- monoclinic zirconium dioxide, gold at the zirconium position (AuZr), charge 0, spin 1/2, about C1 symmetry, nucleus: Au with 4 O at 1.94 to 2.01 Å, part of the defect, 3.03 Å from the atom with the most spin: DD-PBE0 on HSE06 geometries (remark: this charge is never the stable one) local spin population from Voronoi analysis 0.010 electrons
- rutile stannic oxide (space group P42/mnm, tetragonal), palladium at the tin position (PdSn), charge -1, spin 1/2, about C2h symmetry, nucleus: Sn with 6 O at 2.05 to 2.09 Å, 3.68 Å from the atom with the most spin, mean of 2 alike: DD-PBE0 on HSE06 geometries local spin population from Voronoi analysis 0.001 electrons